{"formula": "orthorhombic Al₄Ga₄P₅As₃", "sg": "Pmm2", "xc": "HSE06", "calculated band gap Eg [eV]": 2.11}
{"formula": "rhombohedral WV₃Ta₂", "sg": "R3̄m", "case": "ε_biax = -1% in the (112̄0) plane", "xc": "HSE06", "calculated band gap Eg [eV]": 0.00}
{"formula": "Al4Te4BrClI2", "sg": "P1", "xc": "r²SCAN+D3(BJ)", "volume [A^3/atom]": 35.3}
{"formula": "BaSrTaNbO6", "sg": "F-43m", "xc": "PBEsol+DMFT", "largest local d moment surviving at long times in the paramagnet [μ_B]": 0.362, "maximum instantaneous local moment of a d shell [μ_B]": 1.579, "quasiparticle mass renormalisation": 1.271}
{"formula": "hexagonal SnSc₃O₂", "sg": "P6₃/mmc", "xc": "r²SCAN+D3(BJ)", "formation energy [eV per atom]": -2.33}
{"formula": "ZnCoO2", "sg": "Pmmm", "xc": "r2SCAN", "remark": "doubtful", "electron effective mass m* [mₑ]": 2.32}
{"formula": "hexagonal GaTa₆Si", "sg": "P6̄m2", "xc": "PET-OMAD-S (machine-learned potential)", "remark": "without LO-TO splitting", "maximum zone-center phonon frequency (no LO-TO splitting) [cm⁻¹]": 296}
{"formula": "rhombohedral SbN₉", "sg": "R3̄", "case": "under 2 GPa", "xc": "HSE12s", "calculated band gap Eg [eV]": 3.56}
{"formula": "monoclinic VNb₃S₁₀", "sg": "Pm", "xc": "PBEsol", "formation energy [eV per atom]": -0.61}
{"formula": "rhombohedral HgCrO₂", "sg": "R3̄m", "case": "up-up-down-down antiferromagnetic order", "xc": "HSE06", "largest single-site spin moment (m_max) [μ_B]": 2.400}
{"formula": "POF", "sg": "P21", "xc": "AFQMC", "cohesive energy [eV per atom]": 4.363}
{"formula": "orthorhombic Cu₃V", "sg": "Pmmn", "xc": "HSE06", "average DOS within approximately ±0.2 eV of the Fermi level [states/eV per atom]": 0.298, "VRH shear modulus G [GPa]": 61.02, "Hill Young's modulus EH [GPa]": 162.8, "E − E(Fm3̄m) [meV per atom]": -0.13, "Hill-averaged Poisson ratio": 0.334, "longitudinal sound velocity vl (polycrystalline) [km s⁻¹]": 5.432}
{"formula": "tetragonal PtFe₃Hf₄", "sg": "P4/mmm", "xc": "PBEsol", "volume [A^3/atom]": 15.6}
{"formula": "rhombohedral Sn₂Ge₃Se₅", "sg": "R3̄m", "xc": "r2SCAN", "a-axis length [Å]": 4.081, "cell parameter along the c axis [Å]": 50.23, "density ρ [g/cm³]": 5.845, "avg. NN distance rNN [Å]": 2.864}
{"formula": "tetragonal Pt₂YGe₂", "sg": "P4/nmm", "case": "under 6 GPa", "xc": "r2SCAN", "remark": "doubtful: the cell's symmetry or starting geometry may have kept it from a lower structure", "volume [A^3/atom]": 17.6}
{"formula": "tetragonal Rh₃Cr₂", "sg": "I4/mmm", "xc": "MS0", "average DOS within approximately ±0.2 eV of the Fermi level [states/eV per atom]": 0.829}
{"formula": "tetragonal PdRu₃Ti₈", "sg": "P4/mmm", "xc": "PET-OMat-S (machine-learned potential)", "VRH shear modulus G [GPa]": 69.64, "Hill Young's modulus EH [GPa]": 181.1, "elastic modulus C11 [GPa]": 267.6, "elastic modulus C12 [GPa]": 96.23, "elastic modulus C13 [GPa]": 105.9, "elastic modulus C33 [GPa]": 215.6}
{"formula": "orthorhombic GaAl₃Fe₁₂", "sg": "Imm2", "case": "ferromagnetically ordered", "xc": "r2SCAN", "remark": "doubtful: it includes the strain energy of another functional's geometry", "formation energy [eV per atom]": -0.12}
{"formula": "UFeAl", "sg": "P-62m", "xc": "r2SCAN", "remark": "doubtful", "average DOS within approximately ±0.2 eV of the Fermi level [states/eV per atom]": 1.246, "degree of spin polarisation around EF [%]": 47.19, "largest single-site spin moment (m_max) [μ_B]": 2.301}
{"formula": "AlAsSiS", "sg": "P3m1", "xc": "PET-OMAD-S+D3(BJ) (machine-learned potential)", "remark": "doubtful: it relaxed to a cell whose proportions differ from the given one's by over 8%", "formation energy [eV per atom]": -0.47}
{"formula": "rhombohedral FeSc₂CaS₆", "sg": "R3̄", "xc": "WC", "net spin moment [Bohr magnetons per atom]": 0.19}
{"formula": "rhombohedral Al₂GaB₂As₅", "sg": "R3m", "xc": "r2SCAN", "density ρ [g/cm³]": 4.494, "avg. NN distance rNN [Å]": 2.234, "a-axis length [Å]": 3.764, "cell parameter along the c axis [Å]": 46.98, "mean bond length between the Ga site and its 4 nearest neighbours [Å]": 2.389}
{"formula": "tetragonal In₂PdRh", "sg": "P4/mmm", "case": "initial symmetry P4/mmm, configuration 1", "xc": "LAK", "remark": "doubtful: it includes the strain energy of another functional's geometry", "formation energy [eV per atom]": -0.46}
{"formula": "orthorhombic WLa₂O₆", "sg": "Pmn2₁", "case": "ε_biax = -0.75% in the (001) plane", "xc": "PBEsol", "orientationally averaged effective hole mass (harmonic average) [mₑ]": 2.337, "E(ε) − E(0) [meV per atom]": 1.095, "average in-plane stress (tensile positive) [GPa]": -1.589}